At the r2SCAN+rVV10//rev-vdW-DF2 level, the reaction MoCl4(g) → Mo(s) + 2 Cl2(g) (remark: this method missed its lab check, putting depositions too far uphill) shows an electronic energy of reaction of 4.68 eV, a free energy change of the reaction at 200 °C, 1 bar of each gas of 4.20 eV, a free energy change of the reaction at 300 °C, 1 bar of each gas of 4.11 eV and a free energy change of the reaction at 400 °C, 1 bar of each gas of 4.02 eV.